AM05 run on Pd2P (palladium phosphide) [Fm-3m], (111) surface plane, t_film = 13.0 Å (remark: doubtful: it includes the strain energy of another functional's geometry) finished: surface energy = 0.9 J/m²
SevenNet-0 (machine-learned potential) run on Mo3As (molybdenum arsenide) [Pm-3n] finished: formation energy = -0.1 eV per atom